DFT results

Within r2SCAN, a Ga atom (bonded to 4 O; 3.95 Å from the defect) at interstitial H (charge +1; as a hydroxyl; nearest metals Zn at 2.4 Å, Ga at 2.5 Å, Ga at 2.5 Å, In at 2.6 Å and In at 3.0 Å) in amorphous InGaZnO4 of low density (5.53 g/cm³) (remark: such values missed their lab check; a learned potential made the glass) is found to have a quadrupole coupling C_Q of ⁷¹Ga of -18.4 MHz and a field-gradient asymmetry η of 0.80.